Calculated properties

formula	system	functional	normal stress (at 16.5% strain) [GPa]	normal stress (at 18% strain) [GPa]
interstitial C at the Σ5 (310)[001] symmetric tilt grain boundary in fcc Cu	one C atom per 0.20 nm² of boundary, pulled along its normal at 0 K with the lateral lattice held, 40-site bicrystal 3.6 Å across at its narrowest with boundaries 12 Å apart, strain counted from the clean bicrystal's length, tension positive	DFT-PBEsol	17.2	12.1